At the r²SCAN+rVV10 level, a Cl atom (bonded to In of the surface) of reacted HCl (split into Cl (on In) and H (on O)) on fluorinated bixbyite In2O3(111) at a bridging F coverage of 3.4 nm⁻² (0.56 nm⁻² coverage) (remark: other products may be lower) shows a Cl–In bond length to the surface of 2.63 Å and a z − z(top heavy atom of the adsorbate-free surface) of 0.3 Å.